1. Ti6CuRhPt4 (space group I4/mmm): vdW-DF3-opt1 density of states within about 0.4 eV of the Fermi energy 1.040 states/eV per atom, ΔE_mix vs. P4/mmm Ti₃RhPt₂ and P4/mmm Ti₃CuPt₂ -8.010 meV atom⁻¹
2. Sc-Ni-Al compound ScNi₂Al₂ (space group P4/nmm): HISS density of states within about 0.4 eV of the Fermi energy 0.433 states/eV per atom
3. L12 Pt₃Ag (space group Pm3̄m), Fe substitutional on Pt, sublattice concentration 1/24: r²SCAN density of states within about 0.4 eV of the Fermi energy 0.774 states/eV per atom, degree of spin polarisation around E_F 0.62 %, net magnetic moment of the simulation cell (spin only) 4.865 μB, maximum site-projected spin moment 3.525 μB
4. Zr-Co-Ga compound Zr₅Co₂Ga (space group I4/mcm), Li substitutional on Ga, sublattice concentration 1/4: r2SCAN+SOC density of states within about 0.4 eV of the Fermi energy 1.004 states/eV per atom